Q: What does r2SCAN+rVV10//rev-vdW-DF2 give for the elementary step CO2* → CO* + O* on Si-terminated MoSi2(112) (tetragonal phase) at an initial O* coverage of 12.1 nm⁻² (lateral cell area: 1.24 nm²) (remark: the same calculation in rev-vdW-DF2 missed its lab check on clean surfaces' barriers; the surface itself rearranges; the layer rearranges into a higher form than its reference, and a lower one may exist; the layer has a lower arrangement that the search missed; the barrier may be too high, as the path starts above the reactants' lowest state; may include a further rebuilding of the surface)?
A: The E_TS − E(separately adsorbed products) is 1.97 eV.

Task: estimate the r2SCAN+rVV10//rev-vdW-DF2 result for the reaction SiCl2* → SiCl* + Cl* on Mo(110) precovered with 14.3 Si per nm² (1.12 nm² cell) (remark: the same calculation in rev-vdW-DF2 missed its lab check on clean surfaces' barriers).
Answer: E_TS − E(separately adsorbed products) 1.00 eV, apparent activation energy relative to the gas-phase reactant -1.56 eV and transition-state energy relative to that on the clean surface, both referenced to the gas phase 1.89 eV

Q: What does rev-vdW-DF2 give for the dissociation of adsorbed HCOOH into adsorbed CHOH and O on Ru(0001) with 1.3 preadsorbed ethylbenzene molecules per nm² (1.59 nm² cell, PhEt: ethylbenzene) (remark: this method missed its lab check on clean surfaces' barriers; an adsorbed state may be short-lived)?
A: The E_TS − E(separately adsorbed products) is 0.99 eV.

Task: estimate the rev-vdW-DF2 result for NH2* → NH* + H* over Rh(111) with a NH precoverage of 7.9 per nm² (lateral cell area: 1.01 nm²) (remark: this method missed its lab check on clean surfaces' barriers; the barrier may be too high, as the path starts above the reactants' lowest state).
Answer: E_TS − E(separately adsorbed products) 0.85 eV and transition-state energy relative to that on the clean surface, both referenced to the gas phase 1.55 eV